Task: estimate the r²SCAN result for Ca3Cu4Ge4 in No. 71.
Answer: wavelength (dip in reflectance) 580 nm and reflectance (dip in reflectance) 34 %

Q: What does r²SCAN give for Sc6Ni5Ag in No. 65?
A: The wavelength (dip in reflectance) is 550 nm and the reflectance (dip in reflectance) is 34 %.

Q: What does r2SCAN+rVV10 give for GaSbS in Cmc21?
A: The wavelength (dip in reflectance) is 400 nm and the reflectance (dip in reflectance) is 23 %.

Task: estimate the r²SCAN result for Y6P3TeS2 in No. 12.
Answer: wavelength (dip in reflectance) 650 nm and reflectance (dip in reflectance) 9 %

Q: What does r²SCAN give for Fe3Ni in No. 139?
A: The wavelength (dip in reflectance) is 390 nm and the reflectance (dip in reflectance) is 50 %.

Task: estimate the r²SCAN result for TaNiPtZn in No. 216.
Answer: wavelength (dip in reflectance) 490 nm and reflectance (dip in reflectance) 42 %

Task: estimate the r²SCAN result for FeCo6Zn in No. 187.
Answer: wavelength (dip in reflectance) 620 nm and reflectance (dip in reflectance) 62 %

Q: What does r²SCAN give for Ti3Fe2In in P4/mmm?
A: The wavelength (dip in reflectance) is 440 nm and the reflectance (dip in reflectance) is 47 %.

Task: estimate the r2SCAN+rVV10 result for BaAuAs2 in No. 63.
Answer: wavelength (dip in reflectance) 430 nm and reflectance (dip in reflectance) 35 %

Task: estimate the r²SCAN result for BaAu5 in No. 191.
Answer: wavelength (dip in reflectance) 500 nm and reflectance (dip in reflectance) 39 %

Q: What does r²SCAN give for RhPd2Zn5 in No. 139?
A: The wavelength (dip in reflectance) is 430 nm and the reflectance (dip in reflectance) is 39 %.

Q: What does r²SCAN give for NbPd2Au in No. 59?
A: The wavelength (dip in reflectance) is 400 nm and the reflectance (dip in reflectance) is 52 %.

Task: estimate the r²SCAN result for Sr3Zn2Al4 in No. 187.
Answer: wavelength (dip in reflectance) 490 nm and reflectance (dip in reflectance) 41 %

Task: estimate the r²SCAN result for Nd6Mg23C in Fm-3m.
Answer: wavelength (dip in reflectance) 700 nm and reflectance (dip in reflectance) 62 %

Q: What does r²SCAN give for LaY5Rh6 in No. 71?
A: The wavelength (dip in reflectance) is 510 nm and the reflectance (dip in reflectance) is 36 %.

Task: estimate the r²SCAN result for VGaAl in No. 65.
Answer: wavelength (dip in reflectance) 520 nm and reflectance (dip in reflectance) 49 %